oxygen interstitial defect in a-Ga-Zn-O, Ga/Zn = 1/2, at a site where it rests at charge 0 as a peroxide ion, with O bonded to Zn at 1.97 Å, Zn at 2.04 Å, Zn at 2.20 Å, and O bonded to Zn at 2.01 Å, Ga at 2.20 Å, Zn at 2.50 Å by DD-PBE0 (remark: a learned potential made the glass; not checked against measurements, and a related check on crystals missed; a single hole may be bound too weakly; one site in one model) -> transition level below conduction band (-1/-2) 2.09 eV, transition level above valence band (-1/-2) 1.93 eV